When near-interfacial V_O defect containing 2 added H atoms, a-HfO2 on a-SiO2 (a-HfO2 side of interface 1, d = 0.3 Å) is calculated with DFT (r2SCAN) (remark: one site in one model; a lower structure may be missing; the passivant doesn't stay bonded at the defect; a nearby site is lower; a lower state of another sort isn't counted; an unsure charge correction; not checked against measurements), the binding energy (positive if bound) relative to 2 separate atoms of interstitial H 4.0 Å into the amorphous SiO2 (Fermi level at the VBM of amorphous HfO2) is 0.31 eV.